DFT results

With GGA-PBEsol, we obtain for Sr2ZrTiO6 (P4/mmm) (remark: doubtful: it includes the strain energy of another functional's geometry) a formation enthalpy of -3.26 eV per atom.